According to PBE, zinc-blende SiC has a calculated smallest valence-to-conduction band gap at the same k-point of 4.546 eV. Measurements on it find a smallest direct gap of 6.0 eV (3C, 298 K).
At the PBEsol level, tetragonal NaZnAs (P4/nmm) (+2.25% biaxial strain parallel to (001), zero out-of-plane strain) shows a calculated smallest valence-to-conduction band gap at the same k-point of 0.345 eV.
At the mBJ level, Cs2TaNbO6 (Fm-3m) (at 2.5 GPa) shows a calculated smallest valence-to-conduction band gap at the same k-point of 2.444 eV.
According to LDA, rhombohedral Y2ScInN4 (R3m) has a calculated smallest valence-to-conduction band gap at the same k-point of 1.409 eV.
According to HSE06, trigonal ordered Sn0.25Ge0.625Si0.125 (P3m1) ([11-20], [1-100] shear strain component = +3.38%) (remark: doubtful: the k-points may have missed a band edge, or a crossing of bands) has a calculated smallest valence-to-conduction band gap at the same k-point of 0.283 eV.
At the HSE06 level, 2H-CuInO2 (+3.6% biaxial strain parallel to (0001), zero out-of-plane strain) shows a calculated smallest valence-to-conduction band gap at the same k-point of 2.090 eV.
According to LDA, CdI2-type MgBr2 (ε_biax = -0.5% in the (0001) plane) has a calculated smallest valence-to-conduction band gap at the same k-point of 3.694 eV. When unstrained MgBr2 (P-3m1) is measured, the band gap is 8.2 eV.
According to HSE06, rock-salt LiCl (Fm-3m) (ε_biax = -2% in the (001) plane) has a calculated smallest valence-to-conduction band gap at the same k-point of 8.087 eV. As measured, unstrained LiCl (NaCl structure, Fm-3m) has a band gap of 9.4 eV.